A N dopant on a S site (site 7 of 7) in MgZn6S7 (R3m) (1 out of 21) was studied in r²SCAN+D4, where its substitution energy E_sub equals 3.27 eV.

Within DFT (r2SCAN), CaMgLa2(110) (P4mm) (film thickness 10.4 Å) is found to have an E_vac − EF of 2.82 eV.